First-principles data

With r2SCAN+rVV10, we obtain for the band of the symmetric N-H stretch of NH2 bonded to Si (the lower in wavenumber of 2 such; one mode per cell) at the reacting site after the step N-H* + MoO2Cl2 → N-MoO2Cl* + HCl on Si(100)-2×1 saturated with one NH$_2$ and one H per dimer (NH$_2$ groups aligned on one side of the row) (1.2 nm² per periodic cell) (remark: the product may have lower forms) a mean length of the bonds involved in the stretch of 1.016 Å and a k$_∥$ (Cartesian, interatomic, along the bond) of 40.7 eV/Å².

Calculations on the band of the antisymmetric Mo-Cl stretch of Cl bonded to Mo (the lower in wavenumber of 2 such; one mode per cell) at the reacting site before the step O-MoCl4* + H2O + H2O → O-MoCl3(OH)* + HCl + H2O (earlier: MoCl5 binds at O-H and loses Cl as HCl) on α-cristobalite SiO$_2$(101) with a single-silanol density of 4.9 nm⁻² (1.6 nm² per periodic cell) with DFT (PBEsol) yield a mean length of the bonds involved in the stretch of 2.277 Å.